Simulation summary

Calculations on the anatase-type zirconia(100) surface (thickness t = 8.1 Å) with DFT (PBE) yield an E_vac − E_CBM of 2.95 eV. As measured, ZrO2 (phase not stated) has an electron affinity of 2.5 eV.
Calculations on the CdMnSeTe(11-20) surface (R3m) (thickness t = 8.7 Å) with DFT (PBE) (remark: not the ground state) yield an E_vac − E_CBM of 4.15 eV.
Calculations on a sheet of Bi2Sb2As2Se2Te7 with DFT (PBE) (remark: doubtful) yield an E_vac − E_CBM of 4.63 eV.
With DFT (PBE), we obtain for the (001) surface of YTaO4 (P21) (10.8 Å film) an E_vac − E_CBM of 1.12 eV.
With HSE06@PBE, we obtain for the (100) surface plane of HZO (HfZrO₄) (Pmmn) (thickness t = 5.4 Å) an E_vac − E_CBM of 1.52 eV.
Calculations on the (11-20) surface of CuPt-ordered InGaP2 (R3m) (8.1 Å film) with PBE0@PBE yield an E_vac − E_CBM of 3.33 eV.
With DFT-LDA, we obtain for the CaAl₂PbSi(11-20) surface (P3m1) (thickness t = 8.7 Å) an E_vac − E_CBM of 3.68 eV.
Calculations on a 2D form of boron nitride (BN) with r2SCANh yield an E_vac − E_CBM of 0.68 eV.
Calculations on the Be₃ZnSTeSe₂(010) surface (Cm) (thickness t = 7.6 Å) with r2SCAN+D4 yield an E_vac − E_CBM of 3.94 eV.
Calculations on the (110) surface plane of rubidium bromide (RbBr) (Pm-3m) (thickness t = 16.8 Å) with PBE+D3(BJ) yield an E_vac − E_CBM of 1.30 eV.
With r2SCAN meta-GGA, we obtain for the Al₃NPSb(010) surface (Cm) (thickness t = 3.6 Å) an E_vac − E_CBM of 3.63 eV.
Calculations on the CuPt-ordered GaAlAs₂(11-20) surface (R3m) (thickness t = 4.0 Å) with DFT (PBE) yield an E_vac − E_CBM of 3.75 eV.
With DFT-LDA, we obtain for the B₃AlP₂As₂(010) surface (Cm) (thickness t = 6.8 Å) an E_vac − E_CBM of 4.92 eV.
Calculations on the (010) surface of GaAlN2 (Pmc21) (5.4 Å film) with PBE+D3(BJ) yield an E_vac − E_CBM of 3.44 eV.
Calculations on a 2D form of Si₃H with HSE06@PBE yield an E_vac − E_CBM of 3.48 eV.
With HSE06 hybrid DFT, we obtain for a sheet of In3GaSe3S (remark: doubtful) an E_vac − E_CBM of 3.95 eV.